First-principles data

Q: What does DFT-PBE give for C<sub>3</sub>NbW<sub>2</sub> in P-3m1, trigonal?
A: The formation enthalpy is -0.1 eV/atom.

Task: estimate the rev-vdW-DF2 result for MoNbS<sub>4</sub> in P-6m2, hexagonal.
Answer: formation enthalpy -1.2 eV/atom

Task: estimate the DFT (LDA) result for ordered SnPbSe<sub>1.5</sub>Te<sub>0.5</sub> in P4/mmm, tetragonal.
Answer: formation enthalpy -0.4 eV/atom

Q: What does DFT-PBE give for ordered CoPdSi<sub>1.5</sub>Ge<sub>0.5</sub> in Pm, monoclinic?
A: The formation enthalpy is -0.4 eV/atom.

Task: estimate the PBE+D3(BJ) result for ordered Mg<sub>0.8</sub>Cd<sub>0.2</sub>Te in R3m, rhombohedral.
Answer: formation enthalpy -0.7 eV/atom

Task: estimate the PBE+D3(BJ) result for delta-GaSe.
Answer: formation enthalpy -0.6 eV/atom
In the lab, GaSe (phase not stated) shows a formation enthalpy of -145 kJ/mol (single crystal, 298.15 K, combustion and synthesis calorimetry).

Task: estimate the DFT-PBEsol result for Bi3AlO6 in R3 (remark: doubtful: it includes the strain energy of another functional's geometry).
Answer: formation enthalpy -1.6 eV/atom

Task: estimate the revTPSS result for ordered K<sub>0.5</sub>Li<sub>0.5</sub>Ta<sub>0.5</sub>Nb<sub>0.5</sub>O<sub>3</sub> in R3, rhombohedral (remark: doubtful: it includes the strain energy of another functional's geometry).
Answer: formation enthalpy -2.5 eV/atom

Task: estimate the DFT-PBE result for BiInSr in P6<sub>3</sub>/mmc, hexagonal.
Answer: formation enthalpy -0.5 eV/atom

Task: estimate the DFT-r2SCAN result for ordered TiMoGe<sub>1.5</sub>Si<sub>2.5</sub> in Amm2, orthorhombic.
Answer: formation enthalpy -0.3 eV/atom

Task: estimate the MACE-MPA-0 (machine-learned potential) result for AuInO in Cmme, orthorhombic.
Answer: formation enthalpy -0.3 eV/atom

Q: What does r²SCAN+rVV10 give for CrNbPb in P-62m, hexagonal (remark: doubtful: it includes the strain energy of another functional's geometry)?
A: The formation enthalpy is 0.4 eV/atom.

Q: What does DFT-r2SCAN give for F<sub>6</sub>HfZn in Fm-3m, cubic (remark: doubtful: it includes the strain energy of another functional's geometry)?
A: The formation enthalpy is -3.5 eV/atom.

Task: estimate the PET-MAD-S 1.6 (machine-learned potential) result for AuGaSSe in P-3m1 (remark: doubtful: it includes the strain energy of another functional's geometry).
Answer: formation enthalpy -0.2 eV/atom

Task: estimate the PET-OMat-S (machine-learned potential) result for ordered Ga<sub>0.5</sub>Al<sub>1.5</sub>S<sub>3</sub> in R3, rhombohedral.
Answer: formation enthalpy -0.9 eV/atom

Q: What does PBE+D3(BJ) give for Ag<sub>5</sub>CuSn<sub>2</sub> in Pm, monoclinic?
A: The formation enthalpy is 0.0 eV/atom.